DFT results

Formula & Symmetry & Theory & Volume-normalised absorption cross-section of a small spherical particle in water over 400–700 nm [μm²/μm³] & Volume-normalised absorption cross-section of a small spherical particle in water over 700–1350 nm [μm²/μm³] \\
\hline
Ti5Co4Au & P4/mmm & DFT-r2SCAN & 9.7 & 6.6 \\